Calculated properties

Co5Zn3 (space group Cmmm, No. 65)
functional: r²SCAN
magnetization M: 1.06 μ_B/atom

Ag3SbF12 (space group P-1)
functional: r²SCAN
magnetization M: 0.00 μ_B/atom